Computed values

Si substituting for In (site 1 of 4) in In4Te2SeS in R3m (1 in 16) was studied in PBEsol+D3(BJ) (remark: doubtful: it includes the strain energy of another functional's geometry), where its substitution energy E_sub equals 1.34 eV.
A Zr atom occupying a Cu lattice site (Zr(Cu)) in rhombohedral LaCuO3 in R-3c, No. 167 (site fraction 1/8) was studied in HSE06 (remark: doubtful: a missing or small moment may come from starting with too little spin, or none), where its substitution energy E_sub equals -10.86 eV.
A Zr atom occupying a Ta lattice site (Zr(Ta)) in tetragonal HfTaAg in P4/nmm, No. 129 (site fraction 1/8) was studied in r2SCAN+SOC (remark: doubtful: it includes the strain energy of another functional's geometry), where its substitution energy E_sub equals 0.31 eV.
A Co atom occupying a Ni lattice site (Co(Ni)) (site 3 of 3) in tetragonal La2Ni3P4 in P-4m2, No. 115 (site fraction 1/12) was studied in r²SCAN, where its substitution energy E_sub equals 0.65 eV.
Cl substituting for Se (4-fold site) in CaY2Se4 in Imma (1 in 32) was studied in optPBE-vdW (remark: doubtful: it includes the strain energy of another functional's geometry), where its substitution energy E_sub equals -0.68 eV.
Substitutional S (S(C)) in rhombohedral graphite (carbon) in R-3m, No. 166 (site fraction 1/50) was studied in r2SCAN+rVV10, where its substitution energy E_sub equals 4.01 eV.
Zr substituting for Ta (site 2 of 2) in SrTa4O11 in P6322 (1 in 8) was studied in r2SCAN+D3(BJ)-ATM, where its substitution energy E_sub equals 1.27 eV.
A K atom occupying a Ba lattice site (K(Ba)) in orthorhombic BaPdAuGe2 in Cmme, No. 67 (site fraction 1/6) was studied in PET-OMat-S (machine-learned potential), where its substitution energy E_sub equals 1.65 eV.
A Pt atom occupying an Ir lattice site (Pt(Ir)) in rutile iridium(IV) oxide (site fraction 1/8) was studied in GGA-PBEsol, where its substitution energy E_sub equals 1.09 eV.
Within r²SCAN, a Co atom occupying an Au lattice site (Co(Au)) in tetragonal Nb3Au2 in I4/mmm, No. 139 (site fraction 1/10) is found to have a substitution energy E_sub of 1.03 eV.
Zr substituting for Sn in chalcopyrite CdSnAs2 in I-42d (1 in 8) was studied in PET-OMAD-S (machine-learned potential), where its substitution energy E_sub equals -0.54 eV.
Within r2SCAN+rVV10, a Pb atom occupying an Ir lattice site (Pb(Ir)) in tetragonal LaIrSiN in P4/nmm, No. 129 (site fraction 1/8) is found to have a substitution energy E_sub of 4.97 eV.
Within r2SCAN+rVV10+SOC, a Tl atom occupying a Ge lattice site (Tl(Ge)) in cubic TiRuFeGe in F-43m, No. 216 (site fraction 1/8) is found to have a substitution energy E_sub of 2.77 eV.
A P atom occupying a N lattice site (P(N)) (next to 3 Nb and 3 V) in hexagonal Nb3V2N5 in P-6m2, No. 187 (site fraction 1/20) was studied in GGA-PBEsol, where its substitution energy E_sub equals 2.83 eV.
Bi substituting for Te (site 1 of 2) in Cd7S2Se3Te2 in Cm (1 in 6) was studied in r2SCAN+D3(BJ)-ATM+SOC (remark: doubtful: it includes the strain energy of another functional's geometry), where its substitution energy E_sub equals 1.90 eV.
Ag substituting for In in Pt9ZnIn2 in P4/mmm (1 in 4) was studied in PET-OMAD-S (machine-learned potential), where its substitution energy E_sub equals 1.69 eV.